DFT results

Formula; Space group; Case; Method; Remark; Excess core energy per unit length over the most stable r2SCAN core structure [eV/Å]
InP; F-43m; perfect screw dislocation, Burgers vector 1/2⟨110⟩, line along ⟨110⟩, core structure: glide set, reconstructed with a double period, dipole array with cores 20 Å apart; r2SCAN; "this method missed its lab check; the lowest core is split in two, so its energy depends on the cell"; 0.011